Computed values

monoclinic (P21/c) HfO2 with Al on 12.5% of the cation sites and Mo on 6.25% of the cation sites, stress-free, one quasi-random Hf26Al4Mo2O64 cell by r2SCAN+rVV10 (remark: not checked against measurements) => shortest lattice parameter of the pseudocubic cell 5.052 angstrom, second-longest pseudocubic lattice parameter 5.077 angstrom, maximum pseudocubic lattice parameter 5.296 angstrom
nonpolar orthorhombic Pbcn polymorph of Hf<sub>0.5</sub>Zr<sub>0.5</sub>O<sub>2</sub> at cation fractions of 3.12% Zn and 3.12% W, fully relaxed Hf<sub>15</sub>Zr<sub>15</sub>ZnWO<sub>64</sub> supercell, one special quasi-random structure by r2SCAN meta-GGA (remark: not checked against measurements) => shortest lattice parameter of the pseudocubic cell 4.934 angstrom, second-longest pseudocubic lattice parameter 5.219 angstrom, maximum pseudocubic lattice parameter 5.728 angstrom
(Y, Mo) co-doped monoclinic ZrO<sub>2</sub> (P21/c) with 6.25% Y and 3.12% Mo on the cation sites, fully relaxed Zr<sub>29</sub>Y<sub>2</sub>MoO<sub>64</sub> supercell, one special quasi-random structure by GGA-PBEsol (remark: not checked against measurements) => shortest lattice parameter of the pseudocubic cell 5.138 angstrom, second-longest pseudocubic lattice parameter 5.220 angstrom, maximum pseudocubic lattice parameter 5.303 angstrom
tetragonal (P42/nmc) ZrO2 with Al on 3.12% of the cation sites and Cl on 1.56% of the anion sites, stress-free, one quasi-random Zr31AlO63Cl cell by HSE06 hybrid DFT (remark: not checked against measurements) => shortest lattice parameter of the pseudocubic cell 5.086 angstrom, second-longest pseudocubic lattice parameter 5.086 angstrom, maximum pseudocubic lattice parameter 5.228 angstrom
polar orthorhombic (Pca21) ZrO2 with In on 6.25% of the cation sites and compensating vacancies on 1.56% of the O sites, clamped to the polar phase's (111) plane at +2% biaxial strain, in its own lowest orientation, one quasi-random Zr30In2O63 cell by DFT-LDA (remark: not checked against measurements) => shortest lattice parameter of the pseudocubic cell 5.064 angstrom, second-longest pseudocubic lattice parameter 5.072 angstrom, maximum pseudocubic lattice parameter 5.261 angstrom
P42/nmc-phase HfO<sub>2</sub> whose cation sites are 12.5% La and whose O sites are 3.12% vacant, the vacancies compensating the dopant, coherent with the (001) plane of the polar phase at +2% biaxial strain, in its own most stable orientation, one SQS supercell (Hf<sub>28</sub>La<sub>4</sub>O<sub>62</sub>) by r2SCAN meta-GGA (remark: not checked against measurements; the tetragonal cell is distorted, and is tetragonal only on average) => shortest lattice parameter of the pseudocubic cell 5.095 angstrom, second-longest pseudocubic lattice parameter 5.209 angstrom, maximum pseudocubic lattice parameter 5.395 angstrom
ZrO<sub>2</sub>:Y (12.5 cat%) in the monoclinic P21/c phase with compensating V_O on 3.12% of sites, coherent with the (001) plane of the polar phase at 0% biaxial strain, in its own most stable orientation, one SQS supercell (Zr<sub>28</sub>Y<sub>4</sub>O<sub>62</sub>) by GGA-PBEsol (remark: not checked against measurements) => shortest lattice parameter of the pseudocubic cell 5.090 angstrom, second-longest pseudocubic lattice parameter 5.268 angstrom, maximum pseudocubic lattice parameter 5.323 angstrom
antipolar orthorhombic (Pbca) HfO2 with La on 6.25% of the cation sites and compensating vacancies on 1.56% of the O sites, clamped to the polar phase's (111) plane at +1% biaxial strain, in its own lowest orientation, one quasi-random Hf30La2O63 cell by r2SCAN+rVV10 (remark: not checked against measurements) => shortest lattice parameter of the pseudocubic cell 5.044 angstrom, second-longest pseudocubic lattice parameter 5.106 angstrom, maximum pseudocubic lattice parameter 5.272 angstrom
monoclinic (P21/c) HfO2 with Y on 6.25% of the cation sites and P on 6.25% of the cation sites, stress-free, one quasi-random Hf28Y2P2O64 cell by DFT-LDA (remark: not checked against measurements) => shortest lattice parameter of the pseudocubic cell 5.093 angstrom, second-longest pseudocubic lattice parameter 5.119 angstrom, maximum pseudocubic lattice parameter 5.290 angstrom
polar orthorhombic (Pca21) HfO2 with Sc on 12.5% of the cation sites and compensating vacancies on 3.12% of the O sites, clamped to the polar phase's (111) plane at +2% biaxial strain, in its own lowest orientation, one quasi-random Hf28Sc4O62 cell by r2SCAN+rVV10 (remark: not checked against measurements) => shortest lattice parameter of the pseudocubic cell 5.061 angstrom, second-longest pseudocubic lattice parameter 5.095 angstrom, maximum pseudocubic lattice parameter 5.244 angstrom
polar orthorhombic (Pca21) ZrO2 with Ti on 12.5% of the cation sites, clamped to the polar phase's (001) plane at +2% biaxial strain, in its own lowest orientation, one quasi-random Zr28Ti4O64 cell by r2SCAN meta-GGA (remark: not checked against measurements) => shortest lattice parameter of the pseudocubic cell 5.000 angstrom, second-longest pseudocubic lattice parameter 5.130 angstrom, maximum pseudocubic lattice parameter 5.401 angstrom
Er-doped antipolar orthorhombic Pbca HfO<sub>2</sub> with 6.25% Er on the cation sites and 1.56% charge-compensating O vacancies on the O sites, coherent with the (001) plane of the polar phase at 0% biaxial strain, in its own most stable orientation, one SQS supercell (Hf<sub>30</sub>Er<sub>2</sub>O<sub>63</sub>) by r2SCAN meta-GGA (remark: not checked against measurements) => shortest lattice parameter of the pseudocubic cell 5.044 angstrom, second-longest pseudocubic lattice parameter 5.075 angstrom, maximum pseudocubic lattice parameter 5.260 angstrom
tetragonal polymorph of Hf<sub>0.5</sub>Zr<sub>0.5</sub>O<sub>2</sub> (P42/nmc) with titanium replacing 12.5% of the host cations, coherent with the (111) plane of the polar phase at +2% biaxial strain, in its own most stable orientation, one SQS supercell (Hf<sub>14</sub>Zr<sub>14</sub>Ti<sub>4</sub>O<sub>64</sub>) by GGA-PBEsol (remark: not checked against measurements; the tetragonal cell is distorted, and is tetragonal only on average) => shortest lattice parameter of the pseudocubic cell 5.030 angstrom, second-longest pseudocubic lattice parameter 5.073 angstrom, maximum pseudocubic lattice parameter 5.247 angstrom
N-doped tetragonal (P42/nmc) HfO<sub>2</sub> with N on 3.12% of anion sites and charge-compensating O vacancies on 1.56% of O sites, constrained to polar-phase (001) (ε<sub>biaxial</sub> = -2%), own most stable orientation, Hf<sub>32</sub>O<sub>61</sub>N<sub>2</sub> per cell by DFT-LDA (remark: not checked against measurements; the tetragonal cell is distorted, and is tetragonal only on average) => shortest lattice parameter of the pseudocubic cell 4.880 angstrom, second-longest pseudocubic lattice parameter 5.075 angstrom, maximum pseudocubic lattice parameter 5.123 angstrom
antipolar orthorhombic (Pbca) ZrO2 with Ge on 6.25% of the cation sites and Ce on 6.25% of the cation sites, stress-free, one quasi-random Zr28Ge2Ce2O64 cell by r2SCAN+rVV10 (remark: not checked against measurements) => shortest lattice parameter of the pseudocubic cell 5.049 angstrom, second-longest pseudocubic lattice parameter 5.092 angstrom, maximum pseudocubic lattice parameter 5.249 angstrom
C-doped monoclinic HfO<sub>2</sub> (P21/c) with C on 3.12% of anion sites and charge-compensating vacancies on 3.12% of O sites, unstrained Hf<sub>32</sub>C<sub>2</sub>O<sub>60</sub> supercell by r2SCAN meta-GGA (remark: not checked against measurements) => shortest lattice parameter of the pseudocubic cell 5.137 angstrom, second-longest pseudocubic lattice parameter 5.182 angstrom, maximum pseudocubic lattice parameter 5.320 angstrom